Computed values

1. encounter complex in the gas-phase protolytic reaction of MoBr4 with CH3OH yielding Mo(CH3O)Br3 and HBr, triplet: ωB97X-D3(BJ) entropy relative to the separated reactants at 298 K and 1 bar -143.1 J/(mol K), Hirshfeld charge of the first reactant fragment -0.18 e, net spin population on the first reactant fragment 1.96
2. O out-diffusion at the Ru(0001) surface, the most weakly bound atom of an adsorbed layer of 10.5 O atoms/nm² (6 per cell), with the others left on the surface, from its most stable site 2.15 to 4.3 Å deep to that up to 2.15 Å deep: rev-vdW-DF2 (remark: not checked against measurements) overall classical barrier height (ZPE excluded) 1.28 eV, ΔE_ZPE (transition state minus initial state) -0.04 eV, pre-exponential factor at 300 °C 9.5e+12 s⁻¹
3. amorphous In-Zn oxide (In:Zn = 1:1), O atom (bonded to 1 In and 2 Zn; 3.08 Å from the defect) at an O vacancy holding one H (charge +1; as H on metal; the missing O was bonded to 1 In and 3 Zn; nearest metals In at 1.8 Å, Zn at 2.1 Å, Zn at 2.3 Å, Zn at 3.1 Å and Zn at 3.3 Å): LAK on r2SCAN geometries (remark: such values missed their lab check; a learned potential made the glass; includes a lasting rearrangement of the glass) oxygen-17 quadrupolar coupling C_Q 2.57 MHz
4. α-Al2O3(0001) bearing 15.3 bridging OH per nm² (hydroxylated), reaction O-H* + Ta(NtBu)(NMe2)3 → O-Ta(NtBu)(NMe2)2* + HNMe2 (first ligand exchange), 1.37 nm² cell: RPBE//r2SCAN+rVV10 (remark: not checked against measurements) energy change on reactant adsorption (adsorbed minus separated) 1.20 eV, reaction energy at the best site found, after byproduct desorption and relative to the separated reactants 0.12 eV, reaction energy ΔEr before product desorption, referenced to the separated reactants 1.90 eV
5. monoclinic HfO2 (P21/c), W on Hf's site next to interstitial H, charge -1, spin 1, about C1 symmetry, nucleus: O with 2 Hf at 2.04 to 2.06 Å and 1 W at 2.18 Å, 2.18 Å from the atom with the most spin: r2SCAN on HSE06 geometries (remark: the sign means little, as η is near 1) ¹⁷O quadrupolar coupling constant CQ 1.52 MHz
6. AlN (wurtzite), Zn content 8.33% and Zr content 8.33% of cation sites, (0001) film at +1% biaxial strain, one quasi-random Al40Zn4Zr4N48 cell, uniform polarization reversal through the layered hexagonal structure: HSE06 on r2SCAN+rVV10 geometries calculated band gap (at the transition state) 2.92 eV
7. S substituting for one Si atom at a depth of 0.7 Å in Si/Ti-terminated TiSi(210), axes b < c < a: r2SCAN+rVV10 on rescaled rev-vdW-DF2 geometries (remark: the same calculation in rev-vdW-DF2 missed its lab check on pure metals) formation energy of substitutional S on the Si site relative to H2S(g) − H2(g) and Si(s) -0.47 eV, impurity segregation energy, E(this site) − E(same site type 5.0 Å deep) -0.69 eV
8. abstraction reaction Si(OCH3)4 + F → Si(OCH2)(OCH3)3 + HF in the gas phase: ωB97X-D3(BJ) interatomic distance R(F-H) of the newly created bond in the second product 0.93 Å, BO_Mayer(F–H) of the new bond in product 2 0.97, F Hirshfeld charge (product 2) -0.22 e
9. ZrSi2 (Cmcm, #63), free-standing (110) nanofilm (thickness 0.48 nm), 8 atomic layers, both faces Si-terminated and cut 0.37 Å above the next Si layer: r2SCAN (remark: not checked against measurements; partly reconstructed from the ideal cut) excess energy with respect to bulk at 0 K with diamond-cubic silicon as the reference for surplus atoms 0.653 eV per atom, excess energy normalized by nominal surface area (T = 0 K, extra atoms referred to diamond-phase Si) 1.49 J m-2
10. an N vacancy with added 2 H near the interface of pseudomorphic Al0.25Ga0.75N on GaN(0001), 1.6 Å into the GaN from interface 1, the Ga face, (0001), of GaN against Al0.25Ga0.75N: HISS (remark: one site in one model; a metastable level in HSE06; the same calculation in HSE06 missed its lab check) trap energy ET − EV for the +1/0 transition, with respect to the GaN valence band 3.90 eV, trap energy ET − EV for the 0/-1 transition, with respect to the GaN valence band 3.71 eV
11. reaction [Pt(C3H4N2)(H2O)3]²⁺ + C3H4N2 ⇌ [Pt(C3H4N2)2(H2O)2]²⁺ + H2O in aqueous solution, ligand, in any protonation state: pyrazole: r2SCAN-D4/SMD//B3LYP-D4 with no outer waters (remark: the same calculation in ωB97M-V/SMD missed its lab check; the method's mean absolute error on like measurements is 10.1 log units) log10 K_assoc at T = 25 °C 13.8
12. amorphous indium gallium zinc oxide with an atomic ratio of In:Ga:Zn = 2:1:3, In atom (neighbours O at 2.10, 2.13, 2.15, 2.17 and 2.21 Å; nearest metal In at 3.20 Å; 4.49 Å from the defect) at an O vacancy with one H 2.9 Å away (charge 0; as H on metal; the missing O was bonded to 3 In; the metals nearest to the vacant site are In at 2.1 Å, In at 2.5 Å, In at 2.6 Å, Ga at 2.7 Å and Ga at 3.1 Å): r2SCAN (remark: not checked against measurements; a learned potential made the glass; the structure isn't a minimum in HSE06; it may ionize in a larger cell; this method's Ga and In couplings were 30 to 70% too small in two measured radicals; the isotropic part lacks core polarization; this form is never the stable one in HSE06) isotropic hyperfine interaction with the indium-115 nucleus 146 MHz, smallest-magnitude principal value of the ¹¹⁵In hyperfine tensor 145 MHz, ¹¹⁵In hyperfine coupling tensor principal component (intermediate in magnitude) 146 MHz, largest-magnitude principal value of the ¹¹⁵In hyperfine tensor 147 MHz
13. gaseous Sn(OH)(dmap), name: (1-dimethylamino-2-propoxo)(hydroxo)tin: G0W0@ωB97X-D3(BJ)//ωB97X-D3(BJ) (remark: not checked against measurements) binding energy of occupied level 20, counted from the highest, with levels of like energy grouped 23.7 eV, binding energy of occupied level 21, counted from the highest, with levels of like energy grouped 24.1 eV, binding energy of occupied level 22, counted from the highest, with levels of like energy grouped 28.9 eV, binding energy of occupied level 23, counted from the highest, with levels of like energy grouped 28.9 eV, binding energy of occupied level 24, counted from the highest, with levels of like energy grouped 29.8 eV
14. silicon dangling bond back-bonded to three oxygen atoms near the interface of SiO2 with Si0.75Ge0.25(001) coherently strained to Si, 3.6 Å into the amorphous SiO2 from interface 2, total charge 0, reaction: Si-H + NH3 → Si-NH2 + H2: r2SCAN (remark: one path at one site in one model; not checked against measurements) E(TS) w.r.t. isolated passivated site (q = 0) + gas-phase NH3 1.39 eV
15. uncovered Cu2O(111), band of the Hf-Cl stretch of Cl bonded to Hf (mixed with the Cu-O stretch of O bonded to three Cu and Hf; one mode per cell) at the reacting site after the step HfCl4 → HfCl3* + Cl*, 1.2 nm² cell: r2SCAN+rVV10 (remark: not checked against measurements; another termination may be more stable; the product may have lower forms; less sure, as it couples to atoms that were held) IR intensity per cell with the field normal to the surface 51 km/mol
16. single platinum adatom on cobalt (0001) subjected to 1.5% in-plane biaxial compression: transition-state theory on RPBE (remark: not checked against measurements; only a scale, as the barrier is under 3 kT) hopping rate per path in the easiest direction at 250 °C 8.3e+10 s⁻¹, hopping rate per path in the easiest direction at 400 °C 1.6e+11 s⁻¹
17. amorphous Ga-Zn mixed oxide with a molar Ga-to-Zn ratio of 1:1, O atom (bonded to 1 Ga and 2 Zn; to 1 Ga and 3 Zn without the defect; 2.36 Å from the defect) at interstitial H (charge +1; as a hydroxyl; nearest metals Ga at 2.4 Å, Zn at 2.6 Å, Ga at 2.7 Å, Zn at 2.9 Å and Ga at 3.1 Å): r2SCAN (remark: such values missed their lab check; a learned potential made the glass) oxygen-17 quadrupolar coupling C_Q 4.84 MHz, EFG asymmetry parameter η 0.75
18. bixbyite In2O3 (Ia-3, #206), substitutional Ir impurity at the In site, on the In site with 6 O neighbours at a mean 2.18 Å, net spin 2 μB at charge +2 and 1 μB at charge +1: DD-r2SCAN (remark: from an extrapolated curve; such barriers missed their lab check, and real ones can be far lower) classical e⁻ capture barrier (CCD curve crossing, q_initial = +2) 0.34 eV
19. 3C-SiC (F-43m) containing 1.5×10²¹ cm⁻³ of substitutional S_Si (3.12% of the Si sublattice), periodic array of neutral dopants, at the undoped r2SCAN lattice, site symmetry 3m, no spin-orbit coupling: r2SCAN (remark: not checked against measurements) energy shift of the top of the valence band on doping, with the cores of the host atoms lined up -0.012 eV, VBM spectral weight 91 %, S-projected weight of the valence-band edge 2.5 %
20. amorphous Al2O3 between TaN(001) electrodes, model's 2 Ta atoms bonded to five N and one Ta in the electrode in a stack: PBEsol on r2SCAN geometries (remark: atoms' shifts narrowly missed their lab check; one small model of the interface; the stack has a lower, rebuilt form) mean initial-state Ta 4f BE shift vs. the mean BE inside the electrode -0.51 eV, minimum initial-state ΔEB(Ta 4f) relative to the mean EB inside the electrode -0.79 eV, maximum initial-state Ta 4f core-level shift relative to the mean line inside the electrode -0.22 eV
21. the gas-phase protolysis HfI4 + HN(CH3)2 → Hf(N(CH3)2)I3 + HI: ωB97X-D3(BJ) length of the newly formed Hf–N bond in the first product 1.97 Å, Mayer bond order of the new Hf-N bond in the first product 1.24, first product's Hirshfeld charge on hafnium 0.48 e, interatomic distance R(H-I) of the newly created bond in the second product 1.61 Å, BO_Mayer(H–I) of the new bond in product 2 0.99
22. the aqueous cleavage of the Si-Si bond of Si(OH)3-Si(OH)3 (a cluster model of silicon) by F⁻, 3 further explicit waters, etchant at 1 mol/L, associative path: ωB97M-V/SMD//B3LYP-D4 (remark: this method missed its lab check) electronic energy change on forming the reactant complex from the isolated reactants -81.9 kJ/mol, ΔE_elec of TS1 (Si-F formation) vs. separated reactants -64.6 kJ/mol, relative electronic energy of the first intermediate (adduct, separated reactants = 0) -70.3 kJ/mol, electronic energy of transition state 2, where the silicon–silicon bond breaks, relative to infinitely separated reactants -26.5 kJ/mol, electronic energy ΔE of intermediate 2 (after bond scission, with a new group bound to the centre) referenced to the free reactants -57.7 kJ/mol, electronic energy ΔE of the third TS (transfer of H) measured from the isolated reactants -41.4 kJ/mol
23. CoH(PF3)4(ads) on (Co,Si)-terminated CoSi(100) with H preadsorbed at 10.2 nm⁻², 1.56 nm² cell: r2SCAN+rVV10//rev-vdW-DF2 (remark: the same calculation in rev-vdW-DF2 missed its lab check on clean surfaces; the slab's lower magnetic state isn't used) surface binding energy of the adsorbate, Eb (negative if bound) -0.65 eV, change in E_ads with respect to the pristine surface (positive = less strongly bound) 0.19 eV
24. monoclinic ZrO2, substitutional Ca impurity at the Zr site paired with an O vacancy defect, in its lowest form at each charge: HSE06 (remark: not checked against measurements) (-1/-2) double acceptor level above the valence band 4.88 eV, pressure coefficient of the (-1/-2) transition level relative to the valence band maximum 6 meV/GPa, pressure coefficient of the depth of the (-1/-2) charge transition level below the conduction band edge -10 meV/GPa
25. adsorbate-free AlN(10-10), reaction AsH3(g) → AsH2* + H* (dissociative adsorption; AsH2 goes to the Al atom and H to the N atom) at two top atoms that face each other across a trough (bare Al and bare N), 1.23 nm² cell: rev-vdW-DF2//r2SCAN+rVV10 (remark: r2SCAN+rVV10 missed its lab check on barriers) activation energy from the adsorbed state 0.28 eV, relative energy of the TS (separated reactants = 0) -0.59 eV, reverse barrier 1.23 eV
26. TiI4(ads) on Al3Ti(110) (Al-term., 7.1 CH3/nm² preadsorbed), 1.4 nm² cell: RPBE//rev-vdW-DF2 (remark: the layer has a lower arrangement that the search missed; the search may have missed a lower arrangement of the layer; the layer is metastable; a rough estimate, and no saddle; the path's top lies elsewhere) adlayer penetration energy, referenced to the gas-phase molecule 4.09 eV
27. 4H-SiC, substitutional Cl impurity at the C site paired with a substitutional vanadium impurity at the Si site, 4H polytype, charge +1, spin 3/2, on the quasi-cubic site of C and the quasi-cubic site of Si, about Cs symmetry, nucleus: Si with 4 C at 1.88 to 1.90 Å, 5.62 Å from the atom with the most spin: HSE06 (remark: the isotropic part lacks core polarization) ²⁹Si Fermi contact term -28.3 MHz, silicon-29 dipolar hyperfine coupling constant (A∥ − A_iso)/2 -0.69 MHz
28. amorphous SiO2 surface with an OH density of 4.1 nm⁻², etch step (*O)2Si(OH)2 + HF(g) + H2O(g) → (*O)SiF(OH)2 + *OH + H2O(g) (HF breaking the Si-O back bond, with H2O as the proton's relay), at a site where one Si atom starts bonded to O at 1.60, O at 1.63, O at 1.64, O at 1.64 Å, 1.45 nm² cell: RPBE//r2SCAN+rVV10 (remark: not checked against measurements; one patch of a glass that a learned potential made; one site of one small amorphous model; the surface is metastable, as it has a lower form) initial-state coadsorption energy E_coads for both molecules (negative values indicate binding) -0.85 eV, ΔE (separated reactants → separated products) -0.18 eV, best-site net reaction energy including product desorption, relative to the separated reactants -0.79 eV, ΔE from separated reactants to adsorbed products, prior to desorption -0.43 eV
29. tetragonal P42/nmc Hf0.5Zr0.5O2 co-doped with Sc on 3.12% of cation sites and H on 1.56% of anion sites, stress-free, one quasi-random Zr16Hf15ScO63H cell: LDA (remark: not checked against measurements) calculated band gap (counting any defect levels) 3.84 eV
30. reaction 3/2 ScCp2Cl(g) + 11/2 SiH2I2(g) → ScSi(s) + 1/2 ScCl3(g) + 2 SiHI3(g) + 5/2 SiI2(g) + 15/2 C2H2(g) + 9/2 H2(g): r2SCAN+rVV10//rev-vdW-DF2 (remark: this method missed its lab check, putting depositions too far uphill) electronic energy change of the reaction, ΔE 23.31 eV, reaction free energy at 200 °C with each gas at 1 bar 15.12 eV, reaction free energy at 300 °C with each gas at 1 bar 13.61 eV, reaction free energy at 400 °C with each gas at 1 bar 12.08 eV
31. ZrHfO4 (Pc, #7), substitutional C impurity at the O site paired with a substitutional N impurity at the O site, polar orthorhombic phase, Hf and Zr in alternate (001) planes, charge 0, spin 1/2, on the O site with 2 Hf and 2 Zr at a mean 2.19 Å and the O site with 2 Hf and 2 Zr at a mean 2.19 Å, about C1 symmetry, nucleus: Hf with 6 O at 2.02 to 2.26 Å and 1 N at 2.56 Å, 3.6 Å from the atom with the most spin: PBEsol on HSE06 geometries (remark: the isotropic part lacks core polarization) A_iso(¹⁷⁷Hf) 30.7 MHz, ¹⁷⁷Hf anisotropic hyperfine parameter b (A∥ = a + 2b) 2.96 MHz
32. aqueous cleavage of the Ge-O bond of GeH2(GeH3)-OH (a cluster model of germanium) by acid hydrolysis with H3O⁺, 3 further explicit waters, etchant at 1 mol/L, associative path: LC-ωPBE-D3(BJ)/SMD//B3LYP-D4 (remark: this method missed its lab check; rough, as its top isn't a saddle) largest free energy barrier at 25 °C measured from the reactants or any preceding minimum 29.6 kJ/mol, log10 of the Eyring rate constant per bond (s⁻¹) at 25 °C and 1 M etchant 7.6